| Formula | Case | Functional | Mixing energy relative to isostructural HgSbS3 and HgSbSe3 sheets [meV atom⁻¹] |
|---|---|---|---|
| ordered HgSbSe2.5S0.5 | 2D sheet | PET-OMat-S (machine-learned potential) | 0.249 |